Compound  Space group  Case  Functional  Result
Zn<sub>4</sub>GeSiO<sub>8</sub>  #82  shear strain of +2.4% between the [001] and [100] directions  DFT (LDA)  elastic strain energy 1.209 meV per atom; σ<sub>shear</sub> 1.443 GPa
Ti<sub>2</sub>SO  #44  +2% strain along [100], no Poisson relaxation  MACE-MPA-0 (machine-learned potential)  elastic strain energy 4.072 meV per atom; uniaxial normal stress (compression negative) 4.743 GPa